Simulation summary

With HSE06, as a correction to r²SCAN+rVV10, we obtain for the Tl<sub>3</sub>In(SO<sub>4</sub>)<sub>4</sub>F<sub>4</sub> (110) surface in P-1 an ionization energy (HSE06) of 9.70 eV and a HSE06 electron affinity of the most stable surface of 5.80 eV.
With DFT (r2SCAN), we obtain for ThAl<sub>2</sub>Ge<sub>2</sub> in P-3m1 a magnetization M of 0.00 Bohr magnetons per atom.
Calculations on RbLiZnS<sub>2</sub> in I-4m2 with r²SCAN+rVV10 yield a ρ of 3.49 g/cc, a decomposition energy (negative if stable) of -42 meV per atom and an atomization energy per atom of 3.39 eV per atom.
With DFT (r2SCAN), we obtain for PdTi<sub>8</sub>Ge<sub>4</sub>Te<sub>8</sub> in R-3m a shear elastic modulus of 31 GPa and a Young's modulus E of 79 GPa.
With DFT (r2SCAN), we obtain for ZrGaAl2 in P4/mmm an enthalpy of formation of -0.49 eV per atom.
Calculations on the Ta<sub>36</sub>SnSi<sub>17</sub>C<sub>18</sub> (10-11) surface in P-6m2 with DFT (r2SCAN) yield a surface energy of 2.28 J/m^2.
With DFT (r2SCAN), we obtain for Hf<sub>4</sub>Au<sub>2</sub>Zn in I4/mmm a ρ of 14.33 g/cc, a decomposition energy (negative if stable) of 45 meV per atom, an atomization energy per atom of 5.25 eV per atom and a density of states at the Fermi level of 0.67 per eV per atom.
Calculations on ScNb<sub>3</sub>N<sub>6</sub> in C2/m with DFT (r2SCAN) yield an enthalpy of formation of -1.21 eV per atom.